{"compound": "Gd4Al4O11", "space_group": "Pm", "method": "HSE06", "calculated direct band gap [eV]": 2.50}
{"compound": "NaLaTe2O8", "space_group": "I-4", "method": "r2SCAN", "calculated direct band gap [eV]": 3.14, "calculated E_g (with SOC) [eV]": 3.14}